Simulation summary

Within hybrid DFT (HSE06), a substitutional boron dopant ($\mathrm{B_{Ge}}$) in Ge is found to have a closest boron–germanium distance, charge state -1 of 2.16 angstrom and an off-center displacement of B (charge state -1) of 0.04 angstrom.